r²SCAN predicts that an In atom (bonded to 6 O; 2.60 Å from the defect) at an O vacancy holding two H (charge +2; as one H on metal and a hydroxyl; the missing O was bonded to 1 In and 2 Ga; nearest metals Ga at 1.9 Å, Ga at 2.2 Å, In at 2.8 Å, In at 3.4 Å and In at 3.5 Å) in amorphous indium gallium zinc oxide with an atomic ratio of In:Ga:Zn = 3:1:1 (remark: such values missed their lab check, which had only other elements; a learned potential made the glass) has a ¹¹⁵In quadrupole coupling C_Q (eQV_zz/h) of 326 MHz and a quadrupolar asymmetry of 0.82. HSE06 on r²SCAN geometries gives an In atom (bonded to 5 O; 3.09 Å from the defect) at an O vacancy holding one H (charge +1; as H on metal; the missing O was bonded to 3 In and 1 Zn; nearest metals In at 1.9 Å, In at 2.3 Å, In at 2.3 Å, Zn at 2.7 Å and In at 3.3 Å) in a-In-Zn-O (cation ratio In:Zn = 2:1) (remark: such values missed their lab check, which had only other elements; a learned potential made the glass) a ¹¹⁵In quadrupole coupling C_Q (eQV_zz/h) of 176 MHz. r²SCAN with semicore states predicts that an In atom (bonded to 6 O at 2.09 to 2.65 Å) in a-In-Ga-O (cation ratio In:Ga = 2:1) (defect-free, quenched sample 3) (remark: such values missed their lab check, which had only other elements; a learned potential made the glass) has a ¹¹⁵In quadrupole coupling C_Q (eQV_zz/h) of -185 MHz. r²SCAN predicts that an In atom (bonded to 5 O; 3.93 Å from the defect) at interstitial H (charge -1; as a hydroxyl; nearest metals In at 2.5 Å, In at 2.6 Å, In at 2.8 Å, In at 3.0 Å and In at 3.3 Å) in a-In-Ga-O (cation ratio In:Ga = 3:1) (remark: such values missed their lab check, which had only other elements; a learned potential made the glass; it may ionize in a larger cell; metals trap two of the electrons, and in HSE06 such forms are almost never as stable as charge +1) has a ¹¹⁵In quadrupole coupling C_Q (eQV_zz/h) of -150 MHz and a quadrupolar asymmetry of 0.85.